{"formula": "Co6CuAg", "sg": "Pmm2, #25", "xc": "r²SCAN", "bulk modulus [GPa]": 177}